Simulation summary

We ran GFN1-xTB (tight binding) on trigonal PtS2 (platinum disulfide) in P-3m1 (uniaxial [1-100] strain of +0.8%) and found that its frequency of the lowest Γ-point optical mode (negative values denote imaginary frequencies) is 187.5 cm-1.